Simulation summary

YCrTaO6 in P-31c
functional: r2SCAN+U
mean Bader charge (Y): 2.35 e
mean Bader charge (Cr): 2.10 e
mean Bader charge (Ta): 3.01 e
mean Bader charge (O): -1.24 e

Sc2MnFe5B2 in P4/mbm
functional: DFT (r2SCAN)
mean Bader charge (Sc): 1.50 e
mean Bader charge (Mn): 0.05 e
mean Bader charge (Fe): -0.23 e
mean Bader charge (B): -0.96 e

Na6AlF12 in R-3
functional: DFT (r2SCAN)
mean Bader charge (Na): 0.91 e
mean Bader charge (Al): 2.64 e
mean Bader charge (F): -0.67 e

PtCu6Zn in P4/mmm
functional: DFT (r2SCAN)
mean Bader charge (Pt): -0.74 e
mean Bader charge (Cu): 0.08 e
mean Bader charge (Zn): 0.26 e

Au2NpBr6 in C2/c
functional: r2SCAN+rVV10
mean Bader charge (Au): 0.22 e
mean Bader charge (Np): 2.11 e
mean Bader charge (Br): -0.43 e

NiTi2O5 in C2/c
functional: r2SCAN+U
mean Bader charge (Ni): 1.37 e
mean Bader charge (Ti): 2.37 e
mean Bader charge (O): -1.22 e

Sc2Mg3Hf2 in Cmmm
functional: DFT (r2SCAN)
mean Bader charge (Sc): 1.16 e
mean Bader charge (Mg): 0.11 e
mean Bader charge (Hf): -1.33 e

La2Zn2Al3 in C2/m
functional: DFT (r2SCAN)
mean Bader charge (La): 1.25 e
mean Bader charge (Zn): -0.99 e
mean Bader charge (Al): -0.17 e

Cs3ZnF5 in I4/mcm
functional: DFT (r2SCAN)
mean Bader charge (Cs): 0.91 e
mean Bader charge (Zn): 1.42 e
mean Bader charge (F): -0.83 e

K6Na14ZnTl18 in Pm-3
functional: DFT (r2SCAN)
mean Bader charge (K): 0.71 e
mean Bader charge (Na): 0.76 e
mean Bader charge (Zn): 0.06 e
mean Bader charge (Tl): -0.83 e

Mg15Co in P-6m2
functional: DFT (r2SCAN)
mean Bader charge (Co): -4.61 e

La2Ni3RuSn4 in P-4m2
functional: DFT (r2SCAN)
mean Bader charge (La): 1.54 e
mean Bader charge (Ni): -0.60 e
mean Bader charge (Ru): -0.79 e
mean Bader charge (Sn): -0.12 e

orthorhombic Cs2MoO4
functional: DFT (r2SCAN)
mean Bader charge (Cs): 0.89 e
mean Bader charge (Mo): 2.63 e
mean Bader charge (O): -1.10 e

Ba2AuO3 in Cmcm
functional: DFT (r2SCAN)
mean Bader charge (Ba): 1.53 e
mean Bader charge (Au): 0.60 e
mean Bader charge (O): -1.22 e

Cs2KTl3Br6 in C2/m
functional: r2SCAN+rVV10
mean Bader charge (Cs): 0.82 e
mean Bader charge (K): 0.84 e
mean Bader charge (Tl): 0.66 e
mean Bader charge (Br): -0.74 e

BaCa4Cu2N4 in P4/ncc
functional: DFT (r2SCAN)
mean Bader charge (Ba): 1.32 e
mean Bader charge (Ca): 1.42 e
mean Bader charge (Cu): 0.06 e
mean Bader charge (N): -1.78 e

ordered Mg0.25Hg0.75Cl2 in R-3m
functional: r2SCAN+rVV10
mean Bader charge (Mg): 1.74 e
mean Bader charge (Hg): 0.95 e
mean Bader charge (Cl): -0.57 e

Ac2O2Te in I4/mmm
functional: DFT (r2SCAN)
mean Bader charge (Ac): 2.15 e
mean Bader charge (O): -1.45 e
mean Bader charge (Te): -1.39 e

YNiRhGa2 in I-4m2
functional: DFT (r2SCAN)
mean Bader charge (Y): 1.76 e
mean Bader charge (Ni): -0.40 e
mean Bader charge (Rh): -0.96 e
mean Bader charge (Ga): -0.20 e

Li2CuP in P6_3/mmc
functional: DFT (r2SCAN)
mean Bader charge (Li): 0.86 e
mean Bader charge (Cu): -0.11 e
mean Bader charge (P): -1.61 e

CsUO2(SeO3)Cl in P2_1/c
functional: DFT (r2SCAN)
mean Bader charge (Cs): 0.91 e
mean Bader charge (U): 3.03 e
mean Bader charge (Se): 2.08 e
mean Bader charge (Cl): -0.70 e
mean Bader charge (O): -1.07 e

FeRhPtZn in F-43m
functional: DFT (r2SCAN)
mean Bader charge (Fe): 0.84 e
mean Bader charge (Rh): -0.44 e
mean Bader charge (Pt): -0.94 e
mean Bader charge (Zn): 0.54 e

CaAu5Al in I-4m2
functional: DFT (r2SCAN)
mean Bader charge (Ca): 1.48 e
mean Bader charge (Au): -0.64 e
mean Bader charge (Al): 1.70 e

La4NiAl in P2_1/m
functional: DFT (r2SCAN)
mean Bader charge (La): 0.80 e
mean Bader charge (Ni): -1.60 e
mean Bader charge (Al): -1.59 e